1. SH on N's site in free-standing monolayer h-BN: r2SCAN+rVV10 (remark: such values missed their lab check) (+/0) level relative to the valence band maximum -0.50 eV, charge-state transition energy E(+1/0) on the absolute vacuum scale -6.54 eV, (0/-) level relative to the valence band maximum 5.38 eV, charge-state transition energy E(0/-1) on the absolute vacuum scale -0.67 eV
2. wurtzite GaN [P63mc], Pt on Ga's site, net spin 2 μB at charge +1 and 3 μB at charge 0: HISS (remark: this method missed its lab check) (+/0) level relative to the valence band maximum 1.18 eV, (+/0) level's depth below the conduction band minimum 2.88 eV